First-principles data

Compound	Space group	Functional	C_abs/V of a small sphere in water (400–700 nm) [μm²/μm³]	C_abs/V of a small sphere in water (700–1350 nm) [μm²/μm³]
ordered Hf0.5Zr0.5Pt	Amm2, orthorhombic	DFT-r2SCAN	16	5.3
SrMgAl	Imma, orthorhombic	DFT-r2SCAN	26	4.7
ordered BaPt2Ga1.5Al0.5	P-4m2, tetragonal	DFT-r2SCAN	27	5.5
Sr2AgAl7	P4mm	DFT-r2SCAN	11	4.6
In14GaBi	P4/mmm	DFT-r2SCAN	4.4	1.1
LaNi4Sn	Cmmm	DFT-r2SCAN	22	5.0
Sc5AuZn4	P4/mmm, tetragonal	DFT-r2SCAN	19	7.9
ordered SrRh2Sn1.5Ge0.5	P-4m2, tetragonal	DFT-r2SCAN	28	5.3
NbRh5Zn4	P4/mmm, tetragonal	DFT-r2SCAN	14	5.9
AgSb6Te10	R-3m	r²SCAN+rVV10	7.0	1.8
HfZrCuSi4	Cmcm, orthorhombic	DFT-r2SCAN	11	4.2
LaIn4SnS8	R3m	r²SCAN+rVV10	6.3	2.8
Ni3Au2Sn2	R-3m, rhombohedral	DFT-r2SCAN	20	5.8
La2MgGa3Al4	P-4m2, tetragonal	DFT-r2SCAN	11	4.7
TiTaGeC	P-6m2, hexagonal	DFT-r2SCAN	15	5.7
Ca2Ni3CuAs4	P-4m2	DFT-r2SCAN	24	6.7
La3Au4In4	Immm, orthorhombic	DFT-r2SCAN	16	5.8
ScMnCo4	F-43m, cubic	DFT-r2SCAN	15	3.4
YTaCo	P4/nmm, tetragonal	DFT-r2SCAN	11	4.8
Sc2Mg3Al3	Pm, monoclinic	DFT-r2SCAN	15	4.7
Ta3Nb2Ir	Cmmm, orthorhombic	DFT-r2SCAN	12	3.6
AsP	P2/m, monoclinic	r²SCAN+rVV10	6.6	1.6
Ca3Pd2Bi3	Cmcm, orthorhombic	r²SCAN+rVV10	15	6.3
CuS2	Pnnm, orthorhombic	DFT-r2SCAN	22	19
TiMo3N4	Pm-3m	DFT-r2SCAN	19	2.4
SrPt2CuSi2	P-3m1	DFT-r2SCAN	29	2.5
La4GeAsS2	P2/m	r²SCAN+rVV10	13	8.6
CaLaPd2Pt6B2	P6/mmm, hexagonal	DFT-r2SCAN	15	4.1
Ca2Pd3Sn2	R3m, rhombohedral	DFT-r2SCAN	29	8.9
Ti3MnCo4	R-3m, rhombohedral	DFT-r2SCAN	7.3	4.6
LiYbGaF6	P-31c, trigonal	DFT-r2SCAN	0.64	1.6
Hf5NiSn3	P63/mcm	DFT-r2SCAN	13	6.6